[PBEsol ΔSCF on r2SCAN+rVV10 geometries] bare (100)-oriented germanium surface with asymmetric dimers in a primitive (2×2) pattern, surface Ge atom (bonded to 3 Ge, and to O of the adsorbate; 0.6 Å below the adsorbate-free surface's top heavy atom) beside intact adsorbed HCOOH, surface concentration Γ = 0.78 nm⁻² (remark: a 3p hole stands in for the 3d one): Ge 3d5/2 XPS peak position on a binding-energy scale zeroed at the adsorbate-free surface's vacuum level and calibrated with one measured line = 34.27 eV, Ge 3d5/2 core-level shift with respect to the substrate line = 0.44 eV
[r2SCAN ΔSCF on r2SCAN+rVV10 geometries] H-terminated Si0.5Ge0.5(100)-(2×1) (one H per dimer atom), surface Ge atom (bonded to 3 Ge, and to Ru of the adsorbate; 1.2 Å below the adsorbate-free surface's top heavy atom) beside reacted RuO4 (split into O3Ru (on Ge and Si) and O (on Si)), surface concentration Γ = 0.82 nm⁻² (remark: its lab check passed, but had no case like this; one random arrangement of the alloy; a 3p hole stands in for the 3d one; other products may be lower): Ge 3d5/2 XPS peak position on a binding-energy scale zeroed at the adsorbate-free surface's vacuum level and calibrated with one measured line = 33.93 eV, Ge 3d5/2 core-level shift with respect to the substrate line = 0.29 eV, initial-state component of the Ge 3d5/2 binding energy shift with respect to the substrate line = 0.37 eV, Ge 3d5/2 final-state shift vs. the substrate line = -0.08 eV
[PBEsol ΔSCF on r2SCAN+rVV10 geometries] bare Cu(111) slab, Ge atom (in GeH3; bonded to 3 H, and to 3 Cu of the surface) of reacted GeH4 (split into GeH3 (on Cu) and H (on Cu)), surface concentration Γ = 1.14 nm⁻² (remark: its lab check passed, but had no case like this; a 3p hole stands in for the 3d one; other products may be lower): Ge 3d5/2 core-electron binding energy (CEBE) from E_F on a scale anchored to one measured line = 29.34 eV
[r2SCAN ΔSCF on r2SCAN+rVV10 geometries] silanol-terminated SiO2 (α-cristobalite, (101) face) with 4.9 single ≡Si–OH sites per nm², Ge atom (in Cl3GeH2HfO3; bonded to 3 O, and to O of the surface) of the adsorbed product of the step Ge-O-H* + HfCl4 → Ge-O-HfCl3* + HCl (earlier: GeCl4 binds at O-H and loses Cl as HCl, then H2O replaces the grafted group's Cl with OH, releasing HCl (three times)), surface concentration Γ = 0.61 nm⁻² (remark: its lab check passed, but had no case like this; a 3p hole stands in for the 3d one; the product may have lower forms): Ge 3d5/2 XPS peak position on a binding-energy scale zeroed at the adsorbate-free surface's vacuum level and calibrated with one measured line = 37.81 eV